Crystal & System & Method & Remark & Result \\
\hline
bare Cu(111) & reaction [C6H6N]* + SiH3(NSi2H6) → NSi2H6* + [C6H6N]SiH3 at a full inhibitor layer of aniline (bound by aniline → C6H6N* + ½ H2; 5.4 per nm²), less one molecule per cell,, 1.48 nm² cell, gas at 10 Pa & transition-state theory on rev-vdW-DF2//r2SCAN+rVV10 & not checked against measurements; a higher saddle may lie on the way; from a constrained structure, not a true saddle; other bonds change too; the by-product is still bonded; the top may be a constrained point on the way into the layer; with estimated vibrations & lg(r$_{net}$ / s⁻¹) per site, competing pathways excluded, T = 150 °C -25.0; lg(r$_{net}$ / s⁻¹) per site, competing pathways excluded, T = 250 °C -20.2; lg(r$_{net}$ / s⁻¹) per site, competing pathways excluded, T = 350 °C -16.9 \\
model Ru native oxide: disordered RuO$_{2}$ overlayer on Ru(0001), 3.8 OH per nm² & reaction HfCpCl3 → Hf(C5H5)Cl2* + Cl* (HfCpCl3 = trichloro(cyclopentadienyl)hafnium), 1.57 nm² cell, gas at 10 Pa & transition-state theory on optB88-vdW//r2SCAN+rVV10 & r2SCAN+rVV10 missed its lab check on sticking probabilities; a structure isn't fully relaxed; an unconfirmed saddle; includes a change of the surface's moments; its electronic state is in doubt; one patch of a glass that a learned potential made; with estimated vibrations & log k (base 10, k in s⁻¹) for the surface reaction from the adsorbed state at 250 °C 10.6 \\
amorphous HfO$_{2}$ surface bearing 6.7 OH groups per nm² & reaction O-H* + HfCl4 → O-HfCl3* + HCl at a full inhibitor layer of benzoic acid (bound by PhCOOH + OH* → C7H5O2* + H2O; 5.0 per nm²), less one molecule per cell,, 1.19 nm² cell & r2SCAN+rVV10 & a surface atom is drawn up, over an unknown barrier; an unconfirmed saddle; one patch of a glass that a learned potential made; the inhibitors move aside, over an unknown barrier & atoms-in-molecules (AIM) charge of the reacting O atom at the transition state -1.27 e; atoms-in-molecules (AIM) charge of the reacting H atom at the transition state 0.40 e; atoms-in-molecules (AIM) charge of the reacting Hf atom at the transition state 2.54 e; atoms-in-molecules (AIM) charge of the reacting Cl atom at the transition state -0.38 e \\
clean Mo(110) & reaction [C12H28NSi]* + MoO2Cl2 → Cl* + [C12H28NSi]MoO2Cl* at a full inhibitor layer of (dimethylamino)dimethyl(octyl)silane (bound by SiMe2(nOct)(NMe2) → SiC12H28N* + ½ H2; 2.6 per nm²), 1.54 nm² cell & optB88-vdW//r2SCAN+rVV10 & not checked against measurements & adsorbed-product state energy with respect to the isolated reactants -0.63 eV \\